Calculated properties

full-Heusler Li2TlBi by r²SCAN => electron density of states mass 0.22 m_e, effective density of conduction states at 300 K 2.6e+18 per cm³, distance to the next conduction band 0.54 eV, hole mass 0.089 m_e, hole density of states mass 0.19 m_e, effective density of valence states at 300 K 2e+18 per cm³
PtP2 in Pnnm by r²SCAN => electron density of states mass 0.54 m_e, effective density of conduction states at 300 K 1e+19 per cm³, distance to the next conduction band 0.00 eV, hole mass 0.21 m_e, hole density of states mass 0.39 m_e, effective density of valence states at 300 K 6.2e+18 per cm³
Cs2AgYF6 in Fm-3m by r²SCAN => electron density of states mass 0.54 m_e, effective density of conduction states at 300 K 1e+19 per cm³, distance to the next conduction band 2.23 eV, hole mass 4.4 m_e, hole density of states mass 21 m_e, effective density of valence states at 300 K 2.5e+21 per cm³
Hg3PI3 in Pm by r2SCAN+rVV10 => electron density of states mass 0.17 m_e, effective density of conduction states at 300 K 1.7e+18 per cm³, distance to the next conduction band 0.80 eV, hole mass 1.4 m_e, hole density of states mass 2.2 m_e, effective density of valence states at 300 K 8e+19 per cm³